[r2SCAN] interstitial O near the interface of nitrided SiO2 on Si(110), 9.4 Å into the Si from interface 2, bonded to 2 Si at charge 0 (remark: one site in one model; shallow levels aren't counted): single stable charge state over the full range of E_F in the Si gap = 0.00 e
[r2SCAN] regular Si-Si bond with added H and OH near the interface of Si4O5N2 on Si(001), 0.1 angstroms inside the Si4O5N2 (amorphous) from interface 2 (remark: one site in one model; shallow levels aren't counted; a lower structure may be missing; its depth differs with its charge): single stable charge state over the full range of E_F in the Si gap = 0.00 e